First-principles data

Compound & System & Theory & Remark & Change in adsorption energy from the clean surface (positive if weaker) [eV] \\
\hline
CHOH adsorbate on molybdenum (110) with ethylbenzene preadsorbed at an areal density of 1.7 nm⁻² & 1.75 nm² cell, PhEt: ethylbenzene & r2SCAN+rVV10//rev-vdW-DF2 & the same calculation in rev-vdW-DF2 missed its lab check on clean surfaces; an adsorbed state may be short-lived; the search may have missed a lower arrangement of the layer; the clean surface's cell may differ in width & 0.12 \\